Simulation summary

crystal; space group; case; theory; remark; result
Sr3Ta2TiO9; P-3m1; neutral Ta vacancy, 30-atom cell, from the pure elements; DFT-HSE06; doubtful: it includes the strain energy of another functional's geometry; energy of formation 4.92 eV
Ta2RuN3; P-62m; (10-10) surface, 4.4 Å film; mBEEF; -; density of electronic states g(E) within roughly 0.2 eV on either side of the Fermi level 0.974 states/eV per atom
hexagonal CMoNNb; P-6m2; substitutional titanium impurity at the molybdenum site, 1 in 8; PET-OMat-S (machine-learned potential); -; energy of substitution -1.62 eV
hexagonal BeSTe2Zn2 (10-10) surface; P63mc; 10.4 Å film; PBEsol+D3; doubtful: it includes the strain energy of another functional's geometry; surface energy σ 0.42 J/m^2
trigonal Al2Cu8NiRu; P3m1; -; DFT-r2SCAN; -; "lattice constant a 4.078 angstrom; unit-cell parameter c 9.980 angstrom"
monoclinic Fe3Ni2Pd2Pt2; Cm; -; SevenNet-0 (machine-learned potential); doubtful: it relaxed to a cell whose proportions differ from the given one's by over 8%; "transverse elastic wave velocity in the polycrystal 1.653 km/s; Debye temperature ΘD from the average sound velocity 235.7 K"
monoclinic Al6NbNi3Ta2; Cm; neutral aluminum-site vacancy (site 4 of 6), 36-atom cell, from the pure elements; LAK; doubtful: it includes the strain energy of another functional's geometry; energy of formation 2.46 eV
Cs2TeI4; I4/mmm; -; WC; -; mh* (harmonic average over directions) 4.215 mₑ
Ca3PdAg2; P4/mmm; neutral Ca vacancy (14-fold site), 24-atom cell; BEEF-vdW; doubtful; density of electronic states g(E) within roughly 0.4 eV on either side of the Fermi level 0.513 states/eV per atom
monoclinic CoHf2Si2 (010) surface; C2/m; 5.8 Å film; PET-OMat-S (machine-learned potential); -; surface energy σ 2.27 J/m^2
tetragonal Au4Ba3Pd4; I-42m; -; rev-vdW-DF2; doubtful: the average over energy may be far from the value at the Fermi level itself, and can even change the other way; density of electronic states g(E) within roughly 0.4 eV on either side of the Fermi level 0.315 states/eV per atom
YScPd4Sn2; R-3m; -; r2SCAN+SOC; -; density of electronic states g(E) within roughly 0.4 eV on either side of the Fermi level 0.460 states/eV per atom
Sr2TiO3F2; P4/nmm; (100) surface, 3.8 Å film; BEEF-vdW; -; E_vac − E_VBM 6.31 eV
tetragonal AgBiCl6Rb2 (100) surface; I4/m; 7.3 Å film; r2SCAN+D3(BJ)-ATM; -; surface energy σ 0.29 J/m^2
hexagonal Al2CaCu4Hf; P-6m2; substitutional tungsten impurity at the hafnium site, 1 in 4; DFT-PBEsol; -; energy of substitution 2.09 eV
Fe2Pt3Ni; P4/mmm; (110) surface, 3.8 Å film; DFT-r2SCAN; -; magnetic moment 1.51 μB per atom
trigonal BaGa2In2Mg; P-3m1; -; TPSS; -; calculated band-gap energy 0.00 eV
tetragonal ordered Hf0.75Zr0.25Fe (110) surface; P4/mmm; 4.4 Å film; DFT-r2SCAN; -; magnetic moment 0.57 μB per atom
rhombohedral BeSeTeZn; R3m; substitutional bismuth impurity at the selenium site, 1 in 7; PBEsol+U; -; "total magnetization of the cell 0.992 μB; maximum local spin moment 0.228 μB"
tetragonal ordered AlAs0.25Sb0.75; I-42m; neutral antimony-site vacancy (site 3 of 3), 32-atom cell, from the pure elements; DFT-r2SCAN; -; energy of formation 4.06 eV
Y4AgAl3; P4/mmm; (110) surface, 12.6 Å film; DFT-r2SCAN; -; surface energy σ 1.15 J/m^2
tetragonal CrP (100) surface; I41md; 7.5 Å film; DFT-r2SCAN; -; magnetic moment 0.82 μB per atom
orthorhombic AuBaGaZn2; Fmm2; -; r2SCAN+D4; -; V/N 21.9 Å³ per atom
triclinic Bi2O11Ti4; P-1; substitutional phosphorus impurity at the oxygen site (site 5 of 6), 1 in 22; DFT (LDA); doubtful: it includes the strain energy of another functional's geometry; energy of substitution 7.53 eV
tetragonal BiSc4SeTe2; I4/mmm; -; DFT-r2SCAN; -; "density of electronic states g(E) within roughly 0.4 eV on either side of the Fermi level 0.622 states/eV per atom; energy of mixing ΔE_mix (reference states: Sc4BiTe3 and Sc4BiSe3, both in space group I4/mmm) 15.61 meV/atom"
rhombohedral Ca2Si2SrZn2 (11-20) surface; R-3m; 4.2 Å film; DFT-HSE06; -; calculated band-gap energy 0.00 eV
tetragonal LaPt2SiZn; P4/nmm; -; DFT-HSE06; -; density of electronic states g(E) within roughly 0.4 eV on either side of the Fermi level 0.544 states/eV per atom
Al2SiS; I-42d; -; HSE12; -; calculated band-gap energy 1.96 eV
rhombohedral P2YZr; R-3m; neutral zirconium self-interstitial, 28-atom cell; OFR2; -; density of electronic states g(E) within roughly 0.4 eV on either side of the Fermi level 0.392 states/eV per atom
HfSi2C3; Imm2; (100) surface, 8.0 Å film; DFT-PBEsol; -; E_vac − E_VBM 4.42 eV
D022 Al3V; I4/mmm; substitutional rhenium impurity at the aluminum site (site 2 of 2), 1 in 27; WC; -; density of electronic states g(E) within roughly 0.4 eV on either side of the Fermi level 0.480 states/eV per atom
monoclinic SScSe (001) surface; C2/m; 20.2 Å film; DFT-PBEsol; -; E_vac − E_VBM 5.02 eV